{"compound": "ordered W0.625Mo0.375", "space_group": "Pmm2, no. 25", "system": "neutral missing Mo atom (VMo) (next to 6 Mo and 2 W), supercell of 32 atoms", "method": "r²SCAN", "mean outward shift of the defect site's first shell of neighbours [Å]": -0.018, "largest shift of a host atom [Å]": 0.031}
{"compound": "VWMoMn", "space_group": "F-43m, no. 216", "system": "neutral missing Mo atom (Va(Mo)), supercell of 32 atoms", "method": "r²SCAN", "remark": "doubtful", "mean outward shift of the defect site's first shell of neighbours [Å]": -0.068, "largest shift of a host atom [Å]": 0.101}
{"compound": "Hf2ZrSe2Te4", "space_group": "P3m1", "system": "neutral Te vacancy (site 2 of 4), 36-atom cell", "method": "r2SCAN+D3(BJ)", "mean outward shift of the defect site's first shell of neighbours [Å]": -0.002, "largest shift of a host atom [Å]": 0.034}
{"compound": "La6Rh2CoPt", "space_group": "R3, no. 146", "system": "neutral antisite Co on the Rh sublattice (CoRh) (next to 6 La and 1 Pt), supercell of 30 atoms", "method": "r²SCAN", "mean outward shift of the defect site's first shell of neighbours [Å]": -0.056, "largest shift of a host atom [Å]": 0.073}